Calculated properties

[LAK] ordered TiSi0.75Ge0.25 (P2/m): density of states within about 0.4 eV of the Fermi energy = 0.503 states/eV per atom
[DFT (r2SCAN)] α′-Ag3In, lead incorporated on the silver sublattice (PbAg), substituted fraction x = 1/24: density of states within about 0.4 eV of the Fermi energy = 0.290 states/eV per atom
[revPBE] HfZr2CN2 (Imm2): density of states within about 0.4 eV of the Fermi energy = 0.279 states/eV per atom
[DFT-PBEsol] LiAg3 (P63/mmc), Zn substituting for Li, under +3% of biaxial strain in the (0001) plane, 16.7% Zn (remark: doubtful): density of states within about 0.4 eV of the Fermi energy = 0.251 states/eV per atom
[WC] CoCu5 (R-3m): density of states within about 0.4 eV of the Fermi energy = 0.793 states/eV per atom, spin polarization around the Fermi energy = -58.04 %, largest on-site spin moment = 1.485 Bohr magnetons
[AM05] Hf2TaC3 (P-3m1), neutral carbon-site vacancy (VC) (next to 3 Hf and 3 Ta), 24-site supercell: density of states within about 0.4 eV of the Fermi energy = 0.243 states/eV per atom
[DFT (LDA)] PbSiGe2 (P-4m2): density of states within about 0.4 eV of the Fermi energy = 0.130 states/eV per atom
[DFT-PBEsol] B2 AlIr, neutral aluminum-site vacancy (VAl), 32-site supercell (remark: doubtful): density of states within about 0.4 eV of the Fermi energy = 0.135 states/eV per atom
[DFT (LDA)] ordered Hf0.5Zr0.5N (P4/mmm), tungsten incorporated on the zirconium sublattice (WZr), doped at 1 in 8, biaxially strained by -0.8% in the (001) plane (remark: doubtful): density of states within about 0.4 eV of the Fermi energy = 0.307 states/eV per atom
[DFT (r2SCAN)] Pd6AlBBi (P-6): density of states within about 0.4 eV of the Fermi energy = 0.333 states/eV per atom
[DFT-PBEsol] Ta2NbWC4 (P3m1), neutral niobium on the tantalum site (NbTa) (site 1 of 2), 32-site supercell: density of states within about 0.4 eV of the Fermi energy = 0.252 states/eV per atom
[DFT-PBE] NbWS4 (P-6m2), molybdenum incorporated on the tungsten sublattice (MoW), substituted fraction x = 1/4: density of states within about 0.4 eV of the Fermi energy = 0.358 states/eV per atom